DFT results

An O atom (bonded to 1 In, 1 Ga and 2 Zn; 2.68 Å from the defect) at interstitial H (charge -1; as H on metal; nearest metals Zn at 1.7 Å, In at 1.9 Å, Zn at 2.4 Å, In at 3.1 Å and Ga at 3.5 Å) in amorphous InGaZnO4 (a-InGaZnO4) was studied in r²SCAN (remark: not checked against measurements; a learned potential made the glass; usually not the lowest form at this charge; without the cell's charged background, about 0.2 eV higher per unit of positive charge; with the core hole its sign may differ), where its initial-state ΔBE(O 1s) vs. the O mean in the defect-free film equals -0.29 eV and its defect-induced initial-state shift in the O 1s binding energy of the same atom equals -0.30 eV.